{"formula": "ZnTa2O6", "sg": "P42/mnm, No. 136", "case": "point defect Na_Ta, 1-in-8 replacement", "xc": "DFT (r2SCAN)", "lattice parameter a [angstrom]": 4.757, "unit-cell edge length c [angstrom]": 9.315, "average nearest-neighbor distance at the 6-coordinate dopant site [angstrom]": 2.296, "relative variation of the volume per atom [%]": 2.095}